Calculated properties

compound, symmetry, case, theory, result, experimental value
chromium(II) orthosilicate, Fddd, -, r²SCANh, calculated band gap 3.5 eV, -
Hf4Zr3GeO16, P-4m2, -, HSE06, density 8.37 g/cm³, -
Mn2AlGe2, C2/m, -, r²SCAN, density 5.81 g/cm³; energy above competing phases 109 meV/atom; cohesive energy 3.64 eV/atom; states at Fermi level 0.35 per eV per atom, -
TaFe2C, I4/mmm, -, "r²SCAN with spin-orbit coupling, self-consistent", self-consistent anisotropy constant K in r2SCAN -3.39 MJ/m³; self-consistent anisotropy energy per magnetic atom in r2SCAN -0.502 meV, -
CuSn2Bi3, P3m1, -, r²SCAN+rVV10, formation energy 0.0 eV per atom, -
Ba2HfIrO6, P-3m1, -, r²SCAN, volume 14 Å³ per atom, -
Os3CuAl6(001), P4/mmm, -, r²SCAN, surface energy 1.9 J/m², -
Hf4PtSi5, P42/nmc, -, r²SCAN, calculated band gap 0.0 eV, -
Ag2IrGa, Fm-3m, -, r²SCAN, volume 16 Å³ per atom, -
InOsO4, P21/c, -, r²SCAN, volume 12 Å³ per atom, -
La2MgNiO5, P21/m, -, r²SCAN+U, largest atomic moment 1.64 μB; magnetisation 0.00 T; lead of parallel spins over the best other order -71 meV per magnetic atom, -
Zn5N3, P-3m1, -, r²SCAN, formation energy 0.0 eV per atom, -
V3BO, Cmcm, -, PBEsol, formation energy -1.2 eV per atom, -
BaPt5In2, Imm2, -, r²SCAN, density 13.69 g/cm³; energy above competing phases 19 meV/atom; cohesive energy 5.07 eV/atom; states at Fermi level 0.42 per eV per atom, -
CsCuS, Cmcm, -, r²SCAN+rVV10, net magnetic moment 0.0 μB per atom, -
TiInC, P3m1, -, r²SCAN, volume 16 Å³ per atom, -
KMnO4, Pnma, -, r²SCAN+rVV10, formation energy -1.6 eV per atom, formation enthalpy -192.9 kcal/mol (291 K)
Cr2FeP3, Pnma, (001) surface, r²SCAN, surface energy 1.6 J/m², -
ordered CdTe0.25Se0.75, Pmm2, -, r²SCAN+rVV10, energy to give off solid Se 1.43 eV per Se atom, -
Ti7CrGa8, I4/mmm, -, r²SCAN, formation energy -0.4 eV per atom, -
ordered InAs0.2P0.8, P-4m2, -, r²SCAN+rVV10, volume 26 Å³ per atom, -
Fe4Al4Si, P4/m, -, r²SCAN, formation energy -0.2 eV per atom, -
barium oxide, F-43m, -, r²SCANh, calculated band gap 3.4 eV, "BaO (rocksalt, Fm-3m): band gap 4.0 eV"
ZrO2, C2/c, -, HSE06, calculated band gap 5.8 eV, ZrO2 (phase not stated): band gap 5.83 eV